Calculated properties

r2SCAN+D3(BJ) predicts that Cd2GaNaS2Se2 (#42) has a ΔE_f of -0.94 eV/atom. DFT-LDA predicts that FeGaMn2 (#216) (remark: doubtful) has an electronic density of states near the Fermi level (within about 0.2 eV) of 1.282 states/eV per atom, a mean magnitude of the group velocity on the Fermi surface of 1.269 10⁵ m/s, a spin polarization near the Fermi level of 74.31 % and a maximum site-projected spin moment of 1.993 μB.